Computed values

Crystal; Space group; Case; Functional; Remark; Result
ScAl3; Pm-3m; unsupported (111) film with a thickness of 0.71 nm, made, 3 atomic layers; PBEsol on rescaled r2SCAN geometries; -; density of states at the Fermi level 0.531 states/(eV atom)
Mo; Im-3m; free-standing 1.78 nm thick (110) film, 8 atomic layers, with 7.1 H atoms/nm² adsorbed in an ordered layer on the top face; RPBE on rescaled r2SCAN geometries; -; density of states at the Fermi level (per atom of the conductor) 0.805 states/(eV atom)
PtSi; Pnma; Pt randomly substituted for Si, 6.0 per 100 lattice sites, or 12% of the Si sites; DFT (PBEsol); "the perfect host distorts too; a cell changed shape, which a film might not allow"; density of states at the Fermi level 0.29 states/(eV atom)
Al2Cu; I4/mcm; unsupported (110) film with a thickness of 0.57 nm, made, 5 atomic layers, both faces Al-terminated and cut 1.35 Å above the next Al layer; RPBE on rescaled r2SCAN geometries; -; density of states at the Fermi level 0.603 states/(eV atom)
AlRu; Pm-3m; unsupported (100) film with a thickness of 1.04 nm, made, 7 atomic layers, both faces Al-terminated, with 5.6 O atoms/nm² adsorbed in an ordered layer on the top face; r2SCAN meta-GGA; -; density of states at the Fermi level (per atom of the conductor) 0.457 states/(eV atom)
CoAl; Pm-3m; free-standing 0.85 nm diameter [110] nanowire, 20 atoms per repeat, as Al10Co10; r2SCAN on rescaled PBEsol geometries; -; density of states at the Fermi level 0.243 states/(eV atom)
RuSi; Pm-3m; unsupported (100) film with a thickness of 0.73 nm, made, 5 atomic layers, both faces Si-terminated; RPBE on rescaled r2SCAN geometries; -; density of states at the Fermi level 0.718 states/(eV atom)
Al3Zr; Pm-3m; randomly placed Al vacancies, 5.8 per 100 lattice sites, or 8% of the Al sites; DFT (PBEsol); -; density of states at the Fermi level 0.31 states/(eV atom)
CoSi2; Fm-3m; P randomly substituted for Si, 2.9 per 100 lattice sites, or 4% of the Si sites; r2SCAN on PBEsol geometries; -; density of states at the Fermi level 0.28 states/(eV atom)
MoSi2; I4/mmm; randomly distributed H interstitials, 12.2 per 100 lattice sites; DFT (PBEsol); -; density of states at the Fermi level 0.24 states/(eV atom)
CoSi; P213; freestanding [100]-oriented nanowire, 0.43 nm in diameter,, 6 atoms per repeat, as Co3Si3; PBEsol on rescaled r2SCAN geometries; "partly reconstructed from the ideal cut; functionals differ widely on its moments"; density of states at the Fermi level 0.911 states/(eV atom)
PdSi; Pnma; randomly placed Si vacancies, 6.2 per 100 lattice sites, or 12% of the Si sites; DFT (PBEsol); a cell changed shape, which a film might not allow; density of states at the Fermi level 0.26 states/(eV atom)
W; Im-3m; randomly distributed N interstitials, 3.0 per 100 lattice sites; DFT (PBEsol); -; density of states at the Fermi level 0.50 states/(eV atom)
TaN; P-6m2; randomly placed C atoms on N sites, 11.8 per 100 lattice sites, or 24% of the N sites; r2SCAN on PBEsol geometries; -; density of states at the Fermi level 0.42 states/(eV atom)
Ru; P63/mmc; free-standing 1.71 nm thick (0001) film, 8 atomic layers; PBEsol + non-self-consistent spin-orbit coupling on rescaled r2SCAN geometries; -; density of states at the Fermi level 0.961 states/(eV atom)
Ni2Al3; P-3m1; randomly placed Ni atoms on Al sites, 12.0 per 100 lattice sites, or 20% of the Al sites; LDA on PBEsol geometries; -; density of states at the Fermi level 0.54 states/(eV atom)